DFT results

[HSE06 hybrid DFT] monoclinic HfO2, pair made of a sulfur-on-oxygen substitution and a strontium-on-hafnium substitution, charge +1, spin 1/2, on the O site with 3 Hf at a mean 2.08 Å, about C1 symmetry, nucleus: Sr with 6 O at 2.25 to 2.51 Å and 1 S at 2.74 Å, part of the defect, 2.74 Å from the atom with the most spin (remark: this charge is never the stable one; the isotropic part lacks core polarization): isotropic hyperfine interaction constant A_iso for ⁸⁷Sr = -0.50 MHz, axial hyperfine constant b(⁸⁷Sr) (with A∥ = a + 2b) = -2.15 MHz
[HSE06 hybrid DFT] tetragonal SrTiO3, gold-on-titanium substitution, charge -2, spin 1/2, about C1 symmetry, nucleus: Sr with 11 O at 2.55 to 2.91 Å, 3.4 Å from the atom with the most spin (remark: this charge is never the stable one; some of the distortion may be the host's own; the isotropic part lacks core polarization): isotropic hyperfine interaction constant A_iso for ⁸⁷Sr = 0.65 MHz, axial hyperfine constant b(⁸⁷Sr) (with A∥ = a + 2b) = -0.02 MHz
[PBEsol on HSE06 geometries] wurtzite GaN [P63mc], Sr on Ga's site, charge 0, spin 1/2, about Cs symmetry, nucleus: Sr with 5 N at 2.31 to 3.05 Å, part of the defect, 2.32 Å from the atom with the most spin (remark: the isotropic part lacks core polarization): isotropic hyperfine interaction constant A_iso for ⁸⁷Sr = 16.9 MHz, axial hyperfine constant b(⁸⁷Sr) (with A∥ = a + 2b) = -12.9 MHz